Computed values

the V-Co-Ni-Ga compound VCoNiGa (#119) was studied in r2SCAN, where its interband ε2 (3 eV) equals 29 and its interband ε2 (5 eV) equals 8.0.
Zr₆CN₃ (#146) was studied in r2SCAN, where its interband ε2 (3 eV) equals 11 and its interband ε2 (5 eV) equals 9.3.
Eu(OH)At (#62) was studied in r2SCAN, where its calculated least direct gap equals 0.33 eV and its calculated band gap with spin-orbit coupling equals 0.06 eV.
the barium tin antimonide BaSnSb₂ (#140) was studied in r2SCAN+rVV10, where its calculated band gap with spin-orbit coupling equals 0.00 eV.
Within r2SCAN, ScCuSi (Pnma) is found to have an interband ε2 (0.5 eV) of 32, an interband ε2 (0.75 eV) of 34, an interband ε2 (1 eV) of 30, an interband ε2 (1.25 eV) of 21, an interband ε2 (1.5 eV) of 24 and an interband ε2 (2 eV) of 20.
Within r2SCAN, Ta6AlSi (Pm-3) is found to have a plasma frequency of 4.32 eV, a rms Fermi velocity of 3.09 ×10⁵ m/s and a resistivity times mean free path of 8.64 ×10⁻¹⁶ Ω m².
the Ti-W compound TiW (#227) was studied in r2SCAN, where its plasma frequency equals 6.43 eV, its rms Fermi velocity equals 4.25 ×10⁵ m/s, its resistivity times mean free path equals 5.68 ×10⁻¹⁶ Ω m² and its spin polarisation of current equals 19 %.
Hf₈C₃N₂ (#12) was studied in r2SCAN, where its interband ε2 (0.5 eV) equals 46, its interband ε2 (0.75 eV) equals 34, its interband ε2 (1 eV) equals 26, its interband ε2 (1.25 eV) equals 21, its interband ε2 (1.5 eV) equals 18 and its interband ε2 (2 eV) equals 18.
Ba3Ag2As4 (C2/m) was studied in r2SCAN+rVV10, where its plasma frequency equals 1.38 eV, its rms Fermi velocity equals 4.58 ×10⁵ m/s, its resistivity times mean free path equals 138 ×10⁻¹⁶ Ω m², its lowest plasma frequency equals 0.46 eV, its highest plasma frequency equals 2.09 eV and its resistivity times mean free path along best axis equals 71.0 ×10⁻¹⁶ Ω m².
the lead indium uranium chloride PbIn₂UCl₈ (#10) was studied in HSE06, where its calculated least direct gap equals 2.37 eV.
Tl₂TiBr₂Cl₄ (#12) was studied in r2SCAN+rVV10 shifted to the HSE06 gap, where its onset of direct absorption at 1 per μm equals 2.90 eV, its calculated onset above band gap equals 0.28 eV, its onset of direct absorption at 10 per μm equals 3.13 eV, its direct absorption at 589 nm equals 0.00 per μm and its efficiency of an ideal solar cell 0.5 μm thick by direct absorption equals 5.2 %.
the rubidium silver strontium fluoride Rb₃Ag₂SrF₉ (#12) was studied in r2SCAN shifted to the HSE06 gap, where its refractive index at 589 nm (at 29° from a) equals 0.10, its refractive index at 589 nm (along b) equals 0.13 and its refractive index at 589 nm (at 30° from c) equals 2.15.